{"formula": "*(CH₃)₂NNH₂ → *CH₃N(CH₂)NH₂ + *H on (CH₃)₃CN*-precovered Mo(110), 2.9 (CH₃)₃CN* nm⁻²", "case": "1.75 nm² surface supercell", "xc": "optB88-vdW//rev-vdW-DF2", "remark": "the same calculation in rev-vdW-DF2 missed its lab check on clean surfaces' barriers", "activation barrier from the adsorbed reactant [eV]": 0.54}
{"formula": "reaction Co(acac)2* → Co(acac)* + acac* on Co/Si-terminated CoSi(100) precovered with 3.8 I per nm²", "case": "1.56 nm² cell, acac: acetylacetonate", "xc": "optB88-vdW//rev-vdW-DF2", "remark": "the same calculation in rev-vdW-DF2 missed its lab check on clean surfaces' barriers; a pose with a barely broken bond is lower; an adsorbed state may be short-lived; the surface itself rearranges; the search may have missed a lower arrangement of the layer; a lower path may have been missed; only an estimate, as no saddle converged", "activation barrier from the adsorbed reactant [eV]": 0.37}
{"formula": "RhH(PF₃)₄* → RhH(PF₃)₃* + PF₃* on Rh(111) precovered with 7.6 H atoms/nm²", "case": "1.57 nm² surface supercell", "xc": "optB88-vdW//rev-vdW-DF2", "remark": "the same calculation in rev-vdW-DF2 missed its lab check on clean surfaces' barriers", "activation barrier from the adsorbed reactant [eV]": 0.00, "energy of the transition state relative to the gas-phase reactant [eV]": -1.55}
{"formula": "surface reaction CNH₂* → CNH* + H* over η2-CuAl(001) (Al/Cu termination, b < c < a setting)", "xc": "RPBE//rev-vdW-DF2", "activation barrier from the adsorbed reactant [eV]": 1.33}
{"formula": "RuCl(CO)₃* → RuCl(CO)₂* + CO* on Al/Ru-terminated RuAl(110)", "xc": "rev-vdW-DF2", "remark": "this method missed its lab check", "activation barrier from the adsorbed reactant [eV]": 0.12}
{"formula": "reaction Al(N(CH3)2)2(MeCp)* → Al(N(CH3)2)(MeCp)* + N(CH3)2* on Al-terminated D023-ZrAl3(110)", "xc": "optB88-vdW//rev-vdW-DF2", "remark": "the same calculation in rev-vdW-DF2 missed its lab check", "activation barrier from the adsorbed reactant [eV]": 0.53, "energy of the transition state relative to the gas-phase reactant [eV]": -2.59}
{"formula": "dissociation of adsorbed HCOOH into adsorbed HCOO and H on Ru(0001) with 1.9 preadsorbed Cp ligands per nm²", "case": "1.59 nm² surface supercell", "xc": "r2SCAN+rVV10//rev-vdW-DF2", "remark": "the same calculation in rev-vdW-DF2 missed its lab check on clean surfaces' barriers", "activation barrier from the adsorbed reactant [eV]": 0.12, "reverse activation barrier from the separately adsorbed products [eV]": 1.70}
{"formula": "the reaction SiH2I2* → SiH2I* + I* on Si-terminated PtSi(011) (axes b < a < c) precovered with 3.8 CH3 per nm²", "case": "1.58 nm² cell", "xc": "rev-vdW-DF2", "remark": "this method missed its lab check on clean surfaces' barriers", "activation barrier from the adsorbed reactant [eV]": 0.12, "reverse activation barrier from the separately adsorbed products [eV]": 1.70, "energy of the transition state relative to the gas-phase reactant [eV]": -0.46}
{"formula": "Ir(CH₂CHCH₂)(CO)₂* → Ir(CH₂CHCH₂)(CO)* + CO* on Ir(100)", "xc": "RPBE//rev-vdW-DF2", "activation barrier from the adsorbed reactant [eV]": 0.06}
{"formula": "SiHCl₃* ⟶ SiCl₃* + H* on a 7.6 nm⁻² Cl-precovered, Si-terminated IrSi(011) surface (b < a < c)", "case": "1.57 nm² surface supercell", "xc": "optB88-vdW//rev-vdW-DF2", "remark": "the same calculation in rev-vdW-DF2 missed its lab check on clean surfaces' barriers; the layer rearranges into a higher form than its reference, and a lower one may exist", "activation barrier from the adsorbed reactant [eV]": 1.44, "energy of the transition state relative to the gas-phase reactant [eV]": 0.99, "energy of the transition state less that on the clean surface, both relative to the gas [eV]": 1.44}
{"formula": "reaction Mo((CH3)3CN)2(N(CH3)2)2* → Mo(CH3C(CH2)(CH3)N)((CH3)3CN)(N(CH3)2)2* + H* on Si-terminated tetragonal MoSi2(112) precovered with 4.8 CH3 per nm²", "case": "1.65 nm² surface supercell", "xc": "rev-vdW-DF2", "remark": "this method missed its lab check on clean surfaces' barriers; the surface itself rearranges; the layer rearranges into a higher form than its reference, and a lower one may exist", "activation barrier from the adsorbed reactant [eV]": 2.57, "energy of the transition state relative to the gas-phase reactant [eV]": 1.99}
{"formula": "the reaction CH3OH* → CH3O* + H* on Si/Ti-terminated C54-TiSi2(131) (axes a < b < c)", "xc": "RPBE//rev-vdW-DF2", "activation barrier from the adsorbed reactant [eV]": 0.51, "energy of the transition state relative to the gas-phase reactant [eV]": -0.26}
{"formula": "the reaction AlH2(Cp)* → AlH(Cp)* + H* on Al/Rh-terminated RhAl(110)", "xc": "r2SCAN+rVV10//rev-vdW-DF2", "remark": "the same calculation in rev-vdW-DF2 missed its lab check; an adsorbate's ring lies on the surface, and has nearly left its metal", "activation barrier from the adsorbed reactant [eV]": 0.05}
{"formula": "the reaction Ni(PF3)4* → Ni(PF3)3* + PF3* on Ni/Si-terminated NiSi(111) precovered with 1.9 PF3 per nm²", "case": "1.54 nm² cell", "xc": "r2SCAN+rVV10//rev-vdW-DF2", "remark": "the same calculation in rev-vdW-DF2 missed its lab check on clean surfaces' barriers", "activation barrier from the adsorbed reactant [eV]": 1.01, "energy of the transition state relative to the gas-phase reactant [eV]": 0.19}
{"formula": "reaction Ni(acac)2* → Ni(acac)* + acac* on Al-terminated NiAl(100)", "case": "acac: acetylacetonate", "xc": "optB88-vdW//rev-vdW-DF2", "remark": "the same calculation in rev-vdW-DF2 missed its lab check", "activation barrier from the adsorbed reactant [eV]": 0.34, "energy of the transition state relative to the gas-phase reactant [eV]": -6.54}
{"formula": "reaction Mo((CH3)3CN)2(N(CH3)2)2* → Mo((CH3)3CN)2(CH3NCH2)(N(CH3)2)* + H* on Si-terminated Mo5Si3(110)", "xc": "optB88-vdW//rev-vdW-DF2", "remark": "the same calculation in rev-vdW-DF2 missed its lab check", "activation barrier from the adsorbed reactant [eV]": 1.22, "energy of the transition state relative to the gas-phase reactant [eV]": -1.22}
{"formula": "CH₃CH(CH₃)N(ads) → CH₃CH(CH₂)N(ads) + H(ads) on CoSi₂(110) with mixed Co/Si termination", "xc": "optB88-vdW//rev-vdW-DF2", "remark": "the same calculation in rev-vdW-DF2 missed its lab check", "activation barrier from the adsorbed reactant [eV]": 1.25}
{"formula": "the reaction ScCp2Cl* → ScCpCl* + (Cp)* on Al/Sc-terminated Al3Sc(111) precovered with 3.4 CH3CH(CH2)CH3 per nm²", "case": "2.03 nm² cell", "xc": "rev-vdW-DF2", "remark": "this method missed its lab check on clean surfaces' barriers; DFT didn't follow the whole path", "activation barrier from the adsorbed reactant [eV]": 2.58, "energy of the transition state relative to the gas-phase reactant [eV]": 2.06}